Simulation summary

Calculations on the initial uptake of tetrakis(dimethylamido)molybdenum after the inhibitor acetylacetone (enol) (100 Pa; a layer with a one-molecule gap in each cell wherever it stays) on pristine Mo(110) compared with an amorphous Si3N4 surface carrying 4.3 NH2 and 4.3 NH groups per nm² (precursor partial pressure 10 Pa) with transition-state theory on optB88-vdW//r2SCAN+rVV10 (no better than guessing on published processes) (remark: r2SCAN+rVV10 missed its lab check on sticking probabilities; first steps on ideal surfaces, not a film's selectivity; one patch of a glass that a learned potential made; the reference surface relaxed to a lower form; the slab has a lower form; this approach missed its lab check on selectivity; uptake on Mo(110) may be too high) yield a log10 of the uptake rate on Mo(110) over that on Si3N4 (150 °C) of 28.2, a log10 of the uptake rate on Mo(110) over that on Si3N4 (250 °C) of 22.3 and a log10 of the uptake rate on Mo(110) over that on Si3N4 (350 °C) of 18.3.